First-principles data

crystal	symmetry	case	method	result
KBiSe<sub>2</sub>	R-3m	-	r²SCAN+rVV10	formation energy -0.93 eV/atom
Sm<sub>2</sub>VO<sub>4</sub>(PO<sub>4</sub>)	Pc	temperature: 300	DFT (r2SCAN)	lattice thermal conductivity in its best direction at 300 K by the Boltzmann equation in r2SCAN 2.41 W/(m K); mean lattice thermal conductivity with one isotope of each element at 300 K by the Boltzmann equation in r2SCAN 2.18 W/(m K); share of the heat-carrying phonons' scattering that is by four-phonon collisions at 300 K by the Boltzmann equation in r2SCAN 8 %; free path beyond which half of the heat is carried at 300 K by the Boltzmann equation in r2SCAN 20.7 nm; lattice thermal conductivity along a at 300 K by the Boltzmann equation in r2SCAN 2.07 W/(m K); lattice thermal conductivity along b at 300 K by the Boltzmann equation in r2SCAN 2.04 W/(m K)